Calculated properties

1. BH3* + Cl* → BH2* + HCl* on Rh(111) predosed to 4.0 Cl per nm², 1.01 nm² cell: r2SCAN+rVV10//rev-vdW-DF2 (remark: the same calculation in rev-vdW-DF2 missed its lab check on clean surfaces' barriers; an adsorbed state may be short-lived; only an estimate, as no saddle converged; the slab's lower magnetic state isn't used) reverse Ea relative to isolated adsorbed products 0.03 eV
2. neutral Mg atom interacting with a neutral Br atom in vacuum, lowest electronic state found, relative to the separate atoms: scalar-relativistic PBE0 (remark: not checked against measurements) E_int at R = 2 Å -1.922 eV, E_int at R = 2.2 Å -2.750 eV
3. interstitial H near the interface of Al2O3 on Al0.25Ga0.75N(0001), 4.6 Å into the Al0.25Ga0.75N from interface 1, the Ga face, (0001), of Al0.25Ga0.75N against Al2O3, bonded to 1 N at charge +1, bonded to 1 Al + 2 Ga at charge -1: DFT-r2SCAN (remark: one site in one model; its depth differs with its charge; the same calculation in HSE06 missed its lab check) Fermi level position above the Al0.25Ga0.75N VBM where the stable charge state changes between +1 and -1 2.33 eV
4. gas-phase dissociative ionization e⁻ + SiMe2(vinyl) → SiMe(vinyl)⁺ + CH3 + 2 e⁻: r2SCAN-D4//ωB97X-D3(BJ) (remark: not checked against measurements) thermochemical threshold at 0 K 10.20 eV
5. amorphous oxide with a metal composition of In:Ga:Zn = 2:1:1, H atom (neighbours Zn at 1.68 Å (which has 3 O), Zn at 1.69 Å (3 O); nearest O at 2.56 and 2.65 Å) at interstitial H (charge -1; as H on metal; nearest metals Zn at 1.7 Å, Zn at 1.7 Å, In at 2.5 Å, Ga at 3.0 Å and Zn at 3.2 Å): LAK on r2SCAN geometries (remark: such values missed their lab check, which had only other elements; a learned potential made the glass; usually not the lowest form at this charge) ²H quadrupolar coupling constant (C_Q) 0.074 MHz, electric field gradient asymmetry parameter 0.27
6. AbbA CbA structure of the antiparallel (AP) bilayer with SnS2 above GaS, sites lettered from the bottom, anions in capitals, strained to a common lattice: rev-vdW-DF2 (remark: not checked against measurements) absolute VBM position (referenced to the vacuum above) -6.324 eV, CB edge position vs. top vacuum level -5.399 eV
7. slab model of the monoclinic HfO2 (001) surface (P21/c, free-standing, 2 cation layers), with 2 H2O taken up on each face per 26 Å² cell: HSE06 on r2SCAN+rVV10 geometries (remark: this method missed its lab check; sensitive to the arrangement of H; the k-mesh can miss a band edge) ionisation energy from the bulk band edge (mean of both faces) 7.01 eV
8. gaseous AsOF2, name: difluorooxoarsenic: PBE0-D3(BJ)//ωB97X-D3(BJ) (remark: not checked against measurements) IP_vert 12.04 eV, adiabatic ionisation energy 11.06 eV, vertical electron affinity (VEA) 3.59 eV, adiabatic EA 3.92 eV, first VDE of the corresponding monoanion 4.20 eV
9. octafluorocyclobutane adsorbed on bare θ-TaN(0001), ending in Ta, coverage 1.12 per nm², reacted: split into C4F6 (unbound) and 2 × F (on Ta), 2 C-F bonds opened: rev-vdW-DF2 (remark: the same calculation in r2SCAN+rVV10 missed its lab check; the surface is metastable, as it has a lower form; other products may be lower) E_ads for reactive adsorption from the gas phase (negative if exothermic) -4.72 eV
10. CH3C(O)CHCCH2 on the Si-terminated (111) surface of NiSi2: detailed balance with unit sticking on r2SCAN+rVV10//rev-vdW-DF2 (remark: the same calculation in rev-vdW-DF2 missed its lab check on binding energies) log10 of the desorption rate constant in s⁻¹ at 200 °C -13.0, log10 of the desorption rate constant in s⁻¹ at 300 °C -7.2, log10 of the desorption rate constant in s⁻¹ at 400 °C -3.2
11. Si–Si backbond cleavage by aqueous OH⁻ at SiF-Si in the H-terminated Si9 dimer cluster model of Si(100), 3 further explicit waters, etchant at 1 mol/L, associative path: PBE0-D3(BJ)/SMD//B3LYP-D4 (remark: this method missed its lab check) ΔG of the product complex vs. separated reactants (25 °C) -92.0 kJ/mol
12. AlN (P63mc, No. 186), ordered In-for-Al substitution (1 per 8 Al sites), wurtzite structure, neutral Al7InN8 cell of symmetry P3m1, in tension along [0001], other stresses relaxed: DFT-r2SCAN length of the most stretched Al–N bond at 12.5% tensile strain 2.230 Å, length of the most stretched Al–N bond at 14% tensile strain 2.365 Å, length of the most stretched Al–N bond at 15% tensile strain 2.428 Å
13. bond cleavage in SiHN(CH3)2* to yield N(CH3)2* and SiH* on the Si-terminated TiSi(210) slab (bulk cell with b < c < a): optB88-vdW//rev-vdW-DF2 (remark: not checked against measurements) energy change of the surface reaction, each species adsorbed on its own 0.59 eV
14. h-BN (monolayer, free-standing), defect: Mg_B: rev-vdW-DF2 (remark: such values missed their lab check) E(+/0) - E_VBM -0.38 eV, (+1/0) charge transition level relative to the vacuum level -6.35 eV, E(0/-) - E_VBM 1.44 eV, (0/-1) charge transition level relative to the vacuum level -4.53 eV
15. Ge vacancy near the interface of pseudomorphic Si0.5Ge0.5 on Si(001), 0.7 Å into the Si0.5Ge0.5 from interface 1, at a site bonded to 1 Ge + 3 Si: TASK (remark: one site in one model; a nearby site is lower; a lower state of another sort isn't counted; includes a wider rearrangement of the stack; the same calculation in HSE06 missed its lab check) Fermi level position above the Si0.5Ge0.5 VBM where the stable charge state changes between 0 and -1 0.30 eV, Fermi level position above the Si0.5Ge0.5 VBM where the stable charge state changes between -1 and -2 0.27 eV
16. Ru(OH)/Ru(10-11): r2SCAN+rVV10//rev-vdW-DF2 (remark: the same calculation in rev-vdW-DF2 missed its lab check) formation energy referenced to solid Ru and gas-phase H2O and H2 -0.21 eV